Calculated properties

Q: What does r2SCAN give for Cu2Pt3Ag4 [Imm2]?
A: The formation energy is 0.0 eV/atom.

Q: What does HSE06+D3(BJ) give for a two-dimensional crystal of monoclinic I6Mg2V [C2/m, monoclinic] (layer number N = 1) (remark: doubtful: it includes the strain energy of another functional's geometry)?
A: The formation energy is -1.4 eV/atom.

Task: estimate the WC result for Bi_Si in wadsleyite (magnesium orthosilicate) (1/4 substitution).
Answer: net spin moment of the cell 0.968 μB and largest spin moment on one atom 0.253 μB

Task: estimate the PBEsol result for the (11-20) facet of trigonal AlHfNiPd [P-3m1, trigonal] (film 10.4 angstroms in thickness).
Answer: surface energy 2.1 J/m2

Q: What does HSE06 give for a neutral Sn-on-Si antisite (site 1 of 3) in Sn3Si3CGe5 [Cm] (36-atom cell)?
A: The density of states within about 0.4 eV of the Fermi level is 0.018 states/eV per atom.

Q: What does r2SCAN+rVV10 give for Ga substituting for Zn in Ti3WZn2 [P4/mmm] (1 in 8)?
A: The density of states within about 0.4 eV of the Fermi level is 0.773 states/eV per atom.

Q: What does HISS give for the (11-20) surface of Hf3ZrBi2As2 [P3m1] (9.8 Å film)?
A: The work function is 4.1 eV.

Q: What does optB88-vdW give for the (11-20) facet of trigonal AsAuSn [P3m1, trigonal] (film 7.8 angstroms in thickness) (remark: doubtful: it includes the strain energy of another functional's geometry)?
A: The surface energy is 0.6 J/m2.